Task: estimate the r2SCAN result for RuCo2Cu4Au2 (space group Immm).
Answer: D_calc 12.06 g/cm^3, average distance from each atom to its closest neighbor 2.569 angstrom, unit-cell edge length a 3.729 angstrom, unit-cell edge length b 7.884 angstrom, length of lattice vector c 8.119 angstrom and average distance from Au to its 12 nearest neighbors 2.682 angstrom

Task: estimate the r2SCAN result for Cd2Na2AsP (space group P-4m2).
Answer: G_Hill 28.34 GPa, Hill Young's modulus EH 71.09 GPa, mixing energy relative to NaCdAs and NaCdP in the F-43m structure 2.833 meV atom⁻¹, Poisson's ratio (Voigt–Reuss–Hill average) 0.254, aggregate compressional wave velocity VP 4.307 km/s and polycrystalline shear wave velocity 2.472 km/s

Q: What does PET-MAD-S 1.6 (machine-learned potential) give for Cd2MgCaBa2P2As2 (space group Cm)?
A: The ΔHf is -1.0 eV/atom.

Task: estimate the HSE06 result for a substitutional C impurity at the N site (C_N) (site 2 of 2) in Ti2HfMg3N6 (space group C2/m) (1/18 substitution).
Answer: calculated widest gap in the density of states around EF 1.320 eV and calculated highest occupied to lowest unoccupied eigenvalue gap 0.000 eV